First-principles data

Compound; Space group; Case; Method; Volumetric change [%]
Al₂In; I4/mmm, No. 139; pressurized to 12 GPa; DFT-PBEsol; -12.98
Al₂CoRu; P4/mmm, No. 123; pressurized to 3 GPa; DFT-PBEsol; -1.415
C₅Ti₈; R3̄m, No. 166; pressurized to 16 GPa; DFT-PBE; -7.727
Br₂MoP₂W; P6̄m2, No. 187; pressurized to 0.5 GPa; rev-vdW-DF2; -0.776
BiO₆Pb₂Sc; P4/mmm, No. 123; pressurized to 1.5 GPa; DFT-PBE; -1.199
HfSi3C4; P3m1; at 5 GPa; DFT-r2SCAN; -2.379
ordered Ta₀.₅Nb₀.₅Si; R3̄m, No. 166; pressurized to 10 GPa; DFT-PBEsol; -5.265
N₄Nb₃Zr; R3̄m, No. 166; pressurized to 6 GPa; DFT-PBE; -1.952
HIV; P6₃/mmc, No. 194; pressurized to 4 GPa; DFT-PBE; -8.765
Bi₂GeTe₄; R3̄m, No. 166; pressurized to 8 GPa; rVV10; -13.65
IrCo2; P3m1; at 1.5 GPa; DFT-PBE; -0.620
O₆Pb₂ScTa; P4/mmm, No. 123; pressurized to 8 GPa; DFT-r2SCAN; -4.094